{"compound": "reactant complex of the gas-phase silylation Cu(iPr-amd) + SiH4 → Cu(SiH3) + HiPr-amd", "system": "singlet; HiPr-amd: N,N'-diisopropylacetamidine, iPr-amd: N,N'-diisopropylacetamidinate", "method": "r2SCAN-D4//ωB97X-D3(BJ)", "remark": "not checked against measurements", "enthalpy relative to the separated reactants at 298 K [kJ mol⁻¹]": -130.8}
{"compound": "post-reaction complex for the gas-phase ligand metathesis PtCl2(CO)2 + Al(CH3)3 → Pt(CH3)Cl(CO)2 + Al(CH3)2Cl", "system": "singlet", "method": "PW6B95-D3(BJ)//ωB97X-D3(BJ)", "remark": "not checked against measurements", "enthalpy relative to the separated reactants at 298 K [kJ mol⁻¹]": -182.0}
{"compound": "reaction intermediate of Ru(CH2CHCHCH2)(CO)2 + H2 → RuH2(CH2CHCHCH2)(CO)2 (oxidative addition, gas phase)", "system": "singlet, with both the old and the new bonds", "method": "ωB97M-V//ωB97X-D3(BJ)", "remark": "not checked against measurements", "enthalpy relative to the separated reactants at 298 K [kJ mol⁻¹]": -76.1}
{"compound": "ligand-exchange intermediate for NbCl5(g) + BH3(g) → NbHCl4(g) + BH2Cl(g)", "system": "singlet, with both the old and the new bonds", "method": "ωB97M-V//ωB97X-D3(BJ)", "remark": "not checked against measurements", "enthalpy relative to the separated reactants at 298 K [kJ mol⁻¹]": -72.6}
{"compound": "entrance-channel complex of the gas-phase Ru(CO)3 + N2H4 → Ru(NH2)2(CO)3 oxidative addition", "system": "singlet", "method": "PW6B95-D3(BJ)//ωB97X-D3(BJ)", "remark": "not checked against measurements", "enthalpy relative to the separated reactants at 298 K [kJ mol⁻¹]": -140.5}
{"compound": "ligand-exchange intermediate for WCl6(g) + AlI3(g) → WCl5I(g) + AlClI2(g)", "system": "singlet, with both the old and the new bonds, off the path", "method": "PW6B95-D3(BJ)//ωB97X-D3(BJ)", "remark": "not checked against measurements", "enthalpy relative to the separated reactants at 298 K [kJ mol⁻¹]": 2.3}
{"compound": "the product complex of the gas-phase reaction Si(CH3)3(OCH3) + Si(OH)(OSiH3)3 → Si(CH3)3(OSi(OSiH3)3) + CH3OH", "system": "singlet; second reactant: a molecular model of a lone silanol; surface modeled: silica", "method": "r2SCAN-D4//ωB97X-D3(BJ)", "remark": "not checked against measurements", "enthalpy relative to the separated reactants at 298 K [kJ mol⁻¹]": -55.5}
{"compound": "the product complex of the gas-phase reaction Si(CH3)3(NHSi(CH3)3) + Si(OH)(NH2)3 → Si(CH3)3(OSi(NH2)3) + Si(CH3)3(NH2)", "system": "singlet; second reactant: a molecular model of a silanol on nitride; surface modeled: silicon nitride", "method": "ωB97M-V//ωB97X-D3(BJ)", "remark": "not checked against measurements", "enthalpy relative to the separated reactants at 298 K [kJ mol⁻¹]": -83.1}